Formula & System & Theory & Result \\
\hline
the first transition state in the aqueous cleavage of the Si-N bond of Si(NH2)2F-N(SiH3)2 (a cluster model of silicon nitride) by OH⁻ with N(CH3)4⁺ & 3 further explicit waters, etchant at 1 mol/L, its parts already together, associative path; at this point: Si-O forms and H transfer & B3LYP-D4/C-PCM & distance between the central Si and the leaving N 1.741 Å; magnitude of the unstable-mode frequency 86 cm-1; length of the forming Si–O bond 2.468 Å; angle between the incoming and leaving groups at the reaction center 84 degrees \\
third transition state for Si–N bond breaking in silicon nitride wet etching by aqueous H$_3$PO$_4$ (cluster model SiF$_3$-NHSi(NH$_2$)$_3$) & 3 further explicit waters, etchant at 1 mol/L, associative path; at this point: Si-N breaks & B3LYP-D4/C-PCM & distance between the central Si and the leaving N 2.777 Å; magnitude of the unstable-mode frequency 39 cm-1 \\
fifth transition state in the aqueous cleavage of the Si-N bond of SiF3-NHSiF3 (a cluster model of silicon nitride) by HF2⁻ & 3 further explicit waters, etchant at 1 mol/L, associative path; at this point: H transfer & B3LYP-D4/C-PCM & distance between the central Si and the leaving N 2.047 Å; magnitude of the unstable-mode frequency 49 cm-1 \\
SiH2I2 + (CH3)2NNH2 → SiHI2NHN(CH3)2 + H2 (gas-phase protonolysis) & - & ωB97X-D3(BJ) & r_Si–N (new bond in product 1) 1.70 Å; Mayer bond order between the newly bonded Si and N atoms in the first product 1.28; Si Hirshfeld charge (first product) 0.29 e; H–H bond distance (new bond, second product) 0.76 Å; MBO(H–H) for the new bond in product 2 1.00 \\